DFT results

Formula & Space group & Case & Method & Remark & Quadrupole coupling eQVzz/h of ⁴³Ca [MHz] & Net spin on the atom (in its Voronoi cell) [electrons] \\
\hline
sapphire (aluminium oxide) & - & Ca on the Al site complexed with an interstitial Cu atom, charge -1, spin 1/2, about C3 symmetry, nucleus: Ca with 9 O at 2.04 to 2.80 Å, part of the defect, 2.7 Å from the atom with the most spin & PBEsol on HSE06 geometries & this charge is never the stable one & -8.74 & 0.001 \\
wurtzite GaN & P63mc & Ca on Ga's site next to interstitial Li, charge +1, spin 1/2, about Cs symmetry, nucleus: Ca with 5 N at 2.17 to 2.88 Å and 1 Li at 2.47 Å, part of the defect, 2.17 Å from the atom with the most spin & DD-PBE0 on HSE06 geometries & - & 1.11 & 0.044 \\
beta-Ga2O3 & C2/m & Ca on Ga's site next to Li on Ga's site, charge 0, spin 1/2, on the Ga site with 4 O at a mean 1.84 Å and the Ga site with 6 O at a mean 2.00 Å, about C1 symmetry, nucleus: Ca with 6 O at 2.15 to 2.44 Å, part of the defect, 2.43 Å from the atom with the most spin & r²SCAN on HSE06 geometries & - & -5.42 & 0.001 \\
cubic yttrium(III) oxide & - & Ca on the Y site complexed with Ge on the Y site, charge +2, spin 1, on the Y site with 6 O at a mean 2.28 Å and the Y site with 6 O at a mean 2.28 Å, about C1 symmetry, nucleus: Ca with 6 O at 2.30 to 2.68 Å, part of the defect, 2.38 Å from the atom with the most spin & PBEsol on HSE06 geometries & - & -4.40 & -0.004 \\